tetragonal FeBe₃ (P4/mmm, no. 123) by r2SCAN-L (remark: not the ground state; doubtful: it relaxed to a cell whose proportions differ from the given one's by over 8%) → density of states within about 0.4 eV of the Fermi level 0.393 states/eV per atom, largest spin moment on one atom 1.487 μB